| crystal | case | theory | remark | charge transition level (CTL) +2/0 with the β-Ga2O3 VBM set to zero [eV] |
|---|---|---|---|---|
| near-interface O vacancy in a-SiO2/β-Ga2O3(010) | 1.5 Å from interface 1 in a-SiO2, coordinated by 2 Si | HISS | one site in one model; includes a wider rearrangement of the stack; the same calculation in HSE06 missed its lab check | 2.67 |